m-zirconia, Se<sub>O</sub> center, charge +3, spin 1/2, on the O site with 3 Zr at a mean 2.09 Å, about C1 symmetry, nucleus: Se with 2 O at 1.90 to 2.04 Å and 4 Zr at 2.58 to 3.03 Å, part of the defect and with the most spin by PBEsol on HSE06 geometries (remark: this charge is never the stable one; the isotropic part lacks core polarization; in a test radical the isotropic part was over 25% off the all-electron value) -> Fermi contact hyperfine parameter a of ⁷⁷Se 737 MHz, ⁷⁷Se dipolar hyperfine constant T (A∥ = A<sub>iso</sub> + 2T) 240 MHz
zinc oxide, C<sub>O</sub> center, charge state +4, off-site C (interstitial–vacancy-like), free-carrier scattering neglected, directionally averaged by r2SCAN + T-matrix and Boltzmann transport (remark: this method missed its lab check on dopants that give free carriers; the defect's scattering is probably a little low; rough, as an atom is too loosely held to be harmonic) -> 300 K lattice thermal conductivity at a defect density of 1E17 cm-3 47.8 W m⁻¹ K⁻¹, lattice thermal conductivity at room temperature for a defect concentration of 1 × 10¹⁸ cm⁻³ 45.2 W m⁻¹ K⁻¹, κ<sub>ph</sub> (T = 300 K, n<sub>def</sub> = 1 × 10¹⁹ cm⁻³) 33.0 W m⁻¹ K⁻¹, 300 K lattice thermal conductivity at a defect density of 1E20 cm-3 13.5 W m⁻¹ K⁻¹
near-interface V_N–F defect in the Al<sub>2</sub>O<sub>3</sub>/GaN(0001) stack, 4.1 Å from the Al<sub>2</sub>O<sub>3</sub>/Ga-face GaN(0001) interface (interface 1), on the GaN side by HSE06 hybrid DFT (remark: one site in one model; this method missed its lab check) -> defect transition level (+2/0) above E<sub>V</sub> of GaN 2.58 eV
the reactant complex of the gas-phase abstraction Co(Me-amd)2 + OH → Co(CH3NC(CH3)NCH2)(Me-amd) + H2O, triplet; Me-amd: N,N'-dimethylacetamidinate by r2SCAN-D4//ωB97X-D3(BJ) (ωB97X-V for some structures) (remark: not checked against measurements) -> ΔH_298 with respect to the isolated reactants -242.7 kJ mol⁻¹
aluminum (100) (clean starting surface, added fluorine coverage 18.9 nm⁻²), recoil ejection of F from the surface, one trajectory with 9.075 eV imparted along the outward normal to F lying 0.01 Å below the uppermost atom and held to the surface by 1 F-Al bond, 1.27 nm² surface cell at 0 K by r2SCAN molecular dynamics -> height gained by the fluorine atom after 5.75 fs 0.54 angstrom, height gained by the fluorine atom after 12.21 fs 1.07 angstrom, height gained by the fluorine atom after 18.4 fs 1.50 angstrom, height gained by the fluorine atom after 27.13 fs 2.01 angstrom, height gained by the fluorine atom after 37.36 fs 2.51 angstrom, height gained by the fluorine atom after 50.8 fs 3.07 angstrom
isolated Ni adatom at the A step of stepped Ti(0001) (square microfacet) by transition-state theory on r2SCAN+rVV10 with PBEsol's prefactor (remark: this method missed its lab check on barriers) -> terrace diffusion hop rate per path at 25 °C 4.2e+10 s⁻¹, terrace diffusion hop rate per path at 100 °C 9.8e+10 s⁻¹
monoclinic IGZO (P2/m), N<sub>O</sub>-V<sub>Zn</sub> pair, cation-ordered model, O sublattice site surrounded by 2 Ga + 2 Zn at 2.03 Å on average, spin moment 0 μB at charge -1 and 1 μB at charge -2, higher-energy local minimum at charge -1 by r2SCAN meta-GGA (remark: one charge is never the lowest (negative U); a lower electronic state was found; such values missed their lab check) -> PL band width W(0 K) for electron capture by the -1 state 0.39 eV
ordered inverse spinel zinc orthostannate (P4<sub>1</sub>22), Se<sub>O</sub> center, occupying Wyckoff position 8d, a site with 3 Zn and 1 Sn contacts averaging 2.04 Å by r2SCAN with HSE06 band edges -> zero-phonon line for electron capture in charge state +1 1.79 eV, E<sub>rel</sub> (e⁻ capture at q = +1) 0.64 eV, average phonon energy for electron capture in charge state +1 55 meV, lower bound to the Huang-Rhys S factor for electron capture at a centre in charge state +1 11.7, classical electron capture barrier for charge state +1 0.52 eV, PL band width W(300 K) for electron capture by the +1 state 0.50 eV